Task: estimate the r2SCAN+rVV10 with HSE06 band edges result for Cu3NbSe4(100) (P-43m) with a CoAl(100) (Pm-3m) overlayer, fit 2 (remark: this method failed a lab check: a barrier's change between two metals on one substrate).
Answer: n-type SBH 0.701 eV and p-type SBH 1.45 eV

Q: What does r2SCAN+rVV10 with HSE06 band edges give for ML PtTe2/Pt(100) (remark: the sheet didn't stay whole; this method failed a lab check: a barrier's change between two contacts, against spectra)?
A: The n-type SBH is 1.00 eV and the p-type SBH is -0.351 eV.

Task: estimate the r2SCAN+rVV10 with HSE06 band edges result for Rb2TeCl6(100) (Fm-3m) with an AuZn(100) (Pm-3m) overlayer (remark: this method failed a lab check: a barrier's change between two metals on one substrate).
Answer: n-type SBH 0.624 eV and p-type SBH 2.45 eV

Q: What does r2SCAN+rVV10 with HSE06 band edges give for KBiS2(10-14) (R-3m) with a TiSi(110) (Pnma) overlayer (remark: this method failed a lab check: a barrier's change between two metals on one substrate)?
A: The n-type SBH is -0.128 eV and the p-type SBH is 1.82 eV.

Task: estimate the r2SCAN+rVV10 with HSE06 band edges result for ML ZrS3/TiN(100) (remark: the sheet didn't stay whole; this method failed a lab check: a barrier's change between two contacts, against spectra).
Answer: n-type SBH 0.525 eV and p-type SBH 1.50 eV

Task: estimate the r2SCAN+rVV10 with HSE06 band edges result for Pm-3m LaZn(110) on P-4m2 InGaSb2(100) [zincblende (110)] (remark: this method failed a lab check: a barrier's change between two metals on one substrate).
Answer: n-type SBH -0.121 eV and p-type SBH 0.234 eV

Q: What does r2SCAN+rVV10 with HSE06 band edges give for Zn2PN3(100) (Cmc21) with a Tc(0001) (P63/mmc) overlayer (remark: this method failed a lab check: a barrier's change between two metals on one substrate)?
A: The n-type SBH is 2.12 eV and the p-type SBH is 2.09 eV.

Task: estimate the r2SCAN+rVV10 with HSE06 band edges result for a NiAl(110)/HfO2(210) (polar orthorhombic hafnia structure) stack.
Answer: n-type SBH 2.44 eV

Q: What does r2SCAN+rVV10 with HSE06 band edges give for ScF3(100) (Pm-3m) with an Al(100) (Fm-3m) overlayer (remark: this method failed a lab check: a barrier's change between two metals on one substrate)?
A: The n-type SBH is 1.46 eV and the p-type SBH is 7.34 eV.

Q: What does r2SCAN+rVV10 with HSE06 band edges give for PdS2(001) (Pbca) with a LaSe(100) (Fm-3m) overlayer (remark: this method failed a lab check: a barrier's change between two metals on one substrate)?
A: The n-type SBH is 0.256 eV and the p-type SBH is 0.650 eV.

Q: What does r2SCAN+rVV10 with HSE06 band edges give for NdRhO3(001) (Pnma) with a Ta(110) (Im-3m) overlayer (remark: this method failed a lab check: a barrier's change between two metals on one substrate; 4f levels left out)?
A: The n-type SBH is 1.24 eV and the p-type SBH is 1.03 eV.

Q: What does r2SCAN+rVV10 with HSE06 band edges give for C(100) (Fd-3m) with a Ru(10-11) (P63/mmc) overlayer (remark: this method failed a lab check: a barrier's change between two metals on one substrate)?
A: The n-type SBH is 4.37 eV and the p-type SBH is 0.935 eV.

Q: What does r2SCAN+rVV10 with HSE06 band edges give for a Pt3Sn(111)/SnO2-terminated BaSnO3(001) (cubic perovskite structure) stack?
A: The n-type SBH is 0.548 eV.

Q: What does r2SCAN+rVV10 with HSE06 band edges give for Im-3m Nb(110) on P42/mnm MgF2(100), fit 2 (remark: this method failed a lab check: a barrier's change between two metals on one substrate)?
A: The n-type SBH is 2.43 eV and the p-type SBH is 7.20 eV.

Task: estimate the r2SCAN+rVV10 with HSE06 band edges result for NiCl2(0001) (R-3m) with an Au(111) (Fm-3m) overlayer (remark: this method failed a lab check: a barrier's change between two metals on one substrate).
Answer: n-type SBH 1.21 eV and p-type SBH 3.03 eV

Q: What does r2SCAN+rVV10 with HSE06 band edges give for Bi2GeO5(110) (Cmc21) with a Pd(100) (Fm-3m) overlayer (remark: this method failed a lab check: a barrier's change between two metals on one substrate)?
A: The n-type SBH is 1.53 eV and the p-type SBH is 2.00 eV.